Simulation summary

[HSE06] NbMo2C2N (space group Amm2): density of states within about 0.2 eV of the Fermi level = 0.121 states/eV per atom
[HSE06] CeZn₂GaAl (space group Imm2, orthorhombic): density of states within about 0.2 eV of the Fermi level = 0.202 states/eV per atom, spin polarisation near the Fermi level = -0.28 %, largest spin moment on one atom = 0.991 μB
[r2SCAN+SOC] In₂Ga₃N₄Sb (space group R3m, rhombohedral): density of states within about 0.2 eV of the Fermi level = 0.109 states/eV per atom
[WC] CsN₂ (space group I4/mmm, tetragonal): density of states within about 0.2 eV of the Fermi level = 0.688 states/eV per atom, mean Fermi velocity = 3.673 10⁵ m/s, Drude plasma energy (mean over directions) = 3.446 eV, Drude plasma energy (in the basal plane) = 2.986 eV, Drude plasma energy (along c) = 4.220 eV, resistivity times mean free path, ρλ (mean over directions) = 17.25 10⁻¹⁶ Ω m²
[r2SCAN+SOC] RuPtRhAl3 (space group Amm2): density of states within about 0.2 eV of the Fermi level = 0.359 states/eV per atom
[LDA] Mg₃AuZn₂ (space group P4/mmm, tetragonal): density of states within about 0.2 eV of the Fermi level = 0.299 states/eV per atom
[HISS+SOC] WMoN2 (space group P3m1): density of states within about 0.2 eV of the Fermi level = 0.409 states/eV per atom, mean Fermi velocity = 3.936 10⁵ m/s
[HSE06] Sc₃Ir₂In₃ (space group P6̄2m, hexagonal): density of states within about 0.2 eV of the Fermi level = 0.669 states/eV per atom